Computed values

1. CrPd12Al3 (P4/mmm): r2SCAN Cr 3d PDOS at E_F (states/eV/Cr atom) 0.95, Pd 4d PDOS at E_F (states/eV/Pd atom) 0.74, Al 3p PDOS at E_F (states/eV/Al atom) 0.13
2. NiPd3Se8 (C2/m): r²SCAN+rVV10 Ni 3d PDOS at E_F (states/eV/Ni atom) 0.58, Pd 4d PDOS at E_F (states/eV/Pd atom) 0.28, Se 4p PDOS at E_F (states/eV/Se atom) 0.38
3. La2Ru5B4 (Fmmm): r2SCAN La 5d PDOS at E_F (states/eV/La atom) 0.44, La 4f PDOS at E_F (states/eV/La atom) 0.089, Ru 4d PDOS at E_F (states/eV/Ru atom) 0.82, B 2p PDOS at E_F (states/eV/B atom) 0.27
4. triclinic IrTeSe2 (P1): r2SCAN Ir 5d PDOS at E_F (states/eV/Ir atom) 0.025, Te 5s PDOS at E_F (states/eV/Te atom) 0.002, Te 5p PDOS at E_F (states/eV/Te atom) 0.032, Se 4p PDOS at E_F (states/eV/Se atom) 0.033